Simulation summary

CaNi₄O₈ (space group R3̄m, #166), +1.5% biaxial strain in the (0001) plane by DFT (PBEsol) => density of states within about 0.4 eV of the Fermi level 0.582 states/eV per atom, spin polarisation near the Fermi level 28.87 %, largest spin moment on one atom 1.313 μB, energy relative to the unstrained cell 4.534 meV/atom, mean in-plane stress, positive in tension 4.275 GPa
NiCoS2 (space group R-3m) by RPA@PBEsol (remark: doubtful: it includes the strain energy of another functional's geometry) => formation energy -0.3 eV/atom
Cu2MgGeSe4 (space group I-4) by r2SCAN meta-GGA => electron effective mass 0.10 m_e
YLuO₂H₂ (space group P4̄m2, #115) by DFT (PBEsol) => elastic Debye temperature 491.6 K